Calculated properties

Formula & Case & Method & Remark & Result \\
\hline
pristine (110) face of RuAl & ordered monolayer of C6H6O (R-OH → RO* + ½ H2, R = phenyl), 3.99 molecules per square nanometre, with 2 in the computational cell & r2SCAN+rVV10 on rev-vdW-DF2 geometries & this kind of calculation missed its lab check; r2SCAN+rVV10's magnetism here may be an artefact; such changes were mostly too negative & work function shift relative to the uncoated surface -1.32 eV \\
bare AlN(10-10) & ordered monolayer of the thiol C11H24OS (R-SH → RS* + H*, R = 11-hydroxyundecyl, H* on a surface anion), 2.59 molecules per nm², 2 per cell & rev-vdW-DF2 & this kind of calculation missed its lab check; such changes were mostly too negative & vacuum level shift ΔE$_{vac}$ on coating, excluding band bending -0.97 eV \\
bare Al(111) & ordered monolayer of the thiol C4H10S (R-SH → RS* + ½ H2, R = butyl), 3.63 molecules per nm², 1 per cell & r2SCAN+rVV10 on rev-vdW-DF2 geometries & this kind of calculation missed its lab check; such changes were mostly too negative; a thicker slab binds a little more weakly & work function shift relative to the uncoated surface -0.92 eV \\